DFT results

Formula & Theory & Remark & Reaction energy (each species adsorbed separately) [eV] \\
\hline
reaction Ir(EtCp)* → Ir(cyclo[C(CHCH3)CHCHCHCH])* + H* on Ir(111) & r²SCAN+rVV10//rev-vdW-DF2 & this method puts whole depositions too far uphill & 0.04 \\
the reaction Al(CH3CH(CH2)CH3)2F* → Al(CH3CH(CH2)CH3)2* + F* on Al-terminated Al3Ta(110) & RPBE//rev-vdW-DF2 & this method puts whole depositions too far uphill & 0.65 \\